Computed values

InGaZnO$_4$ in the amorphous state, In atom (bonded to 6 O; 3.42 Å from the defect) at interstitial H (charge -1; as H on metal; nearest metals Zn at 1.7 Å, Ga at 1.7 Å, Ga at 3.1 Å, In at 3.4 Å and In at 3.4 Å) by LAK on r2SCAN geometries (remark: such values missed their lab check, which had only other elements; a learned potential made the glass; usually not the lowest form at this charge; includes a lasting rearrangement of the glass; the sign means little, as η is near 1) → C_Q (e²qQ/h) of ¹¹⁵In -313 MHz